Calculated properties

AlH3(N(CH3)3) adsorbed on Al-terminated RuAl(100) precovered with 2.5 (EtCp) per nm², supercell area of 1.61 nm²
functional: rev-vdW-DF2
remark: the layer rearranges into a higher form than its reference, and a lower one may exist; the search may have missed a lower arrangement of the layer
shortest Al-Al bond length at the adsorbate/surface interface: 2.58 Å
closest Al(ads)–Ru(surf) contact: 2.72 Å
closest H(ads)–Al(surf) contact: 1.77 Å
internal Al-N bond length of the adsorbate: 2.33 Å
internal C-N bond length of the adsorbate: 1.48 Å
longest Al-H bond length in the adsorbate: 1.78 Å

cubic indium monophosphide [F-43m], hydrogen interstitial complexed with a hydrogen interstitial (H(i)–H(i)), charge 0, D2d symmetry, local vibrational mode: the 2nd highest of 3, mainly a rattling of the whole H2 molecule, 2-fold degenerate
functional: HSE06 at r2SCAN's lattice
vibrational wavenumber in the harmonic approximation using a cell with 64 sites and a single k point: 708 cm-1

the reaction TaCp(NH)* → Ta(NH)* + (Cp)* on N-terminated ε-TaN(10-11)
functional: optB88-vdW//rev-vdW-DF2
remark: this method puts whole depositions too far uphill
energy of reaction with all species adsorbed separately: 0.78 eV

otherwise adsorbate-free InSb(110) surface, reaction C2H5* + H* → C2H6(g) (recombinative desorption) at two bonded surface atoms (In-C2H5 and Sb-H), 1.80 nm² supercell
functional: transition-state theory on HSE06-D3(BJ)//r2SCAN+rVV10
remark: r2SCAN+rVV10 missed its lab check on barriers
log10[k(300 °C)/s⁻¹]: 1.6
log10[k(400 °C)/s⁻¹]: 3.3
log10[k(500 °C)/s⁻¹]: 4.6

interstitial H near the interface of HfO2 on In-terminated InAs(001), 4.7 Å into the amorphous HfO2 from interface 2, the lower cation-terminated (001) face of InAs against HfO2, bonded to 1 O at charge +1, bonded to 2 Hf at charge -1
functional: HSE06
remark: one site in one model
total spin moment in charge state -1: 0.00 Bohr magnetons
shortest bond length of the H atom, to Hf, charge state -1: 1.944 Å
partial charge of the hydrogen atom from intrinsic atomic orbitals, charge state -1: -0.28 e

thermal ALD Pt on Pt(111), pulse sequence Pt(CH3)2(CO)2 → O2 → CH3OH, doses: 10 Pa for 2 s then 100 Pa for 10 s then 100 Pa for 10 s, with 5 s purges
functional: a mean-field microkinetic model on rev-vdW-DF2 (worse than guessing on published processes)
remark: this model missed its lab check; the model has no sink for the precursor's carbon, so any that stays limits growth; saturation is unsure, as dense layers rebuild the surface; self-limited growth, with solid C favoured
net Pt loading per cycle at T = 100 °C: 1.1 atoms/nm²
net Pt loading per cycle at T = 200 °C: 7.3 atoms/nm²

F/a-SiO2 at 4.1 F atoms nm⁻², C atom (bonded to H, C and N; one of 2 alike) of intact adsorbed 1,3-dimethylimidazol-2-ylidene, surface coverage 0.69 nm⁻²
functional: HSE06 ΔSCF on r2SCAN+rVV10 geometries
remark: not checked against measurements; one small patch, and a learned potential made the glass; the surface is metastable, as it has a lower form
core-level C 1s binding-energy shift (relative to C bonded to H, C and N in gaseous IMe): 1.14 eV

solid Ba2(C9H19N4)4 (C9H19N4 has SMILES CC(=CC(C)=NN(C)C)[N-]N(C)C), molecular solid, P-1, 1 f.u. per primitive cell
functional: rev-vdW-DF2
average Ba–N bond length: 2.896 Å
average Ba–C bond length: 3.137 Å
average Ba-Ba separation across bridges: 4.141 Å
nearest H–H distance between neighbouring molecules: 2.10 Å
shortest intermolecular N···H distance: 2.61 Å
shortest intermolecular C···H distance: 2.76 Å